When [Sn(C10H12N2O8)(H2O)2] in water (square antiprismatic, singlet, ligand bound by 2 amine N and 4 carboxyl O; ligand, in any protonation state: ethylenediaminetetraacetate) is calculated with B3LYP-D4/C-PCM with no outer waters, the highest harmonic frequency is 3805 1/cm.
When [Sn(H3SiO4)2(OH)2(H2O)2] in water (octahedral, singlet, ligand bound by 2 O, protonated at O ×6; ligand, in any protonation state: silicate) is calculated with B3LYP-D4/C-PCM with no outer waters, the highest harmonic frequency is 3818 1/cm.